Simulation summary

Task: estimate the r²SCAN+U result for Ag2MnNiO4 [P2/m].
Answer: formation energy -1.16 eV/atom

Q: What does r²SCAN give for Ge3IrV12 [Pmmm]?
A: The formation energy is -0.42 eV/atom.

Q: What does r²SCAN+rVV10 give for Gd2Os [Fm-3m]?
A: The formation energy is -0.09 eV/atom.

Q: What does r²SCAN give for Ti4Zn2N [Fd-3m]?
A: The formation energy is -0.71 eV/atom.

Task: estimate the vdW-DF-cx result for Pd3S4 [R-3m].
Answer: formation energy -0.24 eV/atom

Q: What does r²SCAN give for CdCo3N [Pm-3m]?
A: The formation energy is 0.07 eV/atom.

Q: What does r²SCAN give for Ga3AlAs4 [I-42m]?
A: The formation energy is -0.49 eV/atom.

Q: What does r²SCAN give for Fe3Ga3Mn2 [Pmmm]?
A: The formation energy is -0.13 eV/atom.

Q: What does PBE0 give for Ba3F32La8Sr [P1]?
A: The formation energy is -4.29 eV/atom.

Q: What does HSE give for GaInTe3 [Cc]?
A: The formation energy is -0.43 eV/atom.

Task: estimate the r²SCAN result for brannerite-type zinc metavanadate.
Answer: formation energy -2.33 eV/atom

Task: estimate the r²SCANh result for As8Ge16P24SnZn15 [P1].
Answer: formation energy -0.24 eV/atom

Q: What does HSE give for Sm3TmO6 [Ia-3]?
A: The formation energy is -3.62 eV/atom.

Q: What does r²SCAN+U give for CrO56P16W7 [P-1]?
A: The formation energy is -2.35 eV/atom.

Q: What does r²SCAN give for IrSbSe4 [C2/m]?
A: The formation energy is -0.37 eV/atom.

Task: estimate the r²SCAN+rVV10 result for Sr4Nb3O10 [I4/mmm].
Answer: formation energy -3.14 eV/atom

Task: estimate the r²SCAN result for UNi2Si2 [I4/mmm].
Answer: formation energy -0.70 eV/atom

Q: What does r²SCAN+rVV10 give for BaTiO3 (barium titanate) [Amm2]?
A: The formation energy is -3.49 eV/atom.
Experimentally, BaTiO3 (P4mm) has a formation enthalpy of -1659.8 kJ/mol (298 K).

Task: estimate the B3LYP result for La16Bi15InO48 [R3].
Answer: formation energy -2.43 eV/atom

Q: What does r²SCAN+rVV10 give for KLiSi2O5 [P21]?
A: The formation energy is -2.84 eV/atom.

Task: estimate the r²SCAN result for AsRhSe [P213].
Answer: formation energy -0.67 eV/atom

Task: estimate the r²SCAN+rVV10 result for Be2Ge2AsP3 [C2].
Answer: formation energy -0.31 eV/atom

Q: What does r²SCAN give for Dy5Ge2In [I4/mcm]?
A: The formation energy is -0.79 eV/atom.

Q: What does r²SCAN give for Cu2Ge2Pr [I4/mmm]?
A: The formation energy is -0.58 eV/atom.